Calculated properties

DFT-PBEsol gives a S(i)^0 center in Sn2CdPb2S5 (space group C2/m) (pure-element reservoirs, 30-atom supercell) an energy of formation of 0.9 eV.